r2SCAN on HSE06 geometries run on monoclinic HfO2, complex of nitrogen on the oxygen site and zirconium on the hafnium site (NO–ZrHf), charge 0, spin 1/2, on the O site with 3 Hf at a mean 2.08 Å, about C1 symmetry, nucleus: O with 3 Hf at 2.14 to 2.26 Å and 1 Zr at 2.25 Å, 2.97 Å from the atom with the most spin (remark: this charge is never the stable one) finished: quadrupole coupling eQVzz/h of ¹⁷O = -0.60 MHz, net spin on the atom (in its Voronoi cell) = 0.016 electrons
r2SCAN on HSE06 geometries run on corundum (Al2O3), complex of lanthanum on the aluminum site and an oxygen interstitial (La_Al–O_i), charge +1, spin 1/2, about C1 symmetry, nucleus: O with 1 O at 1.32 Å, 2 Al at 1.89 to 2.09 Å and 1 La at 2.61 Å, 1.32 Å from the atom with the most spin finished: quadrupole coupling eQVzz/h of ¹⁷O = -14.6 MHz, net spin on the atom (in its Voronoi cell) = 0.276 electrons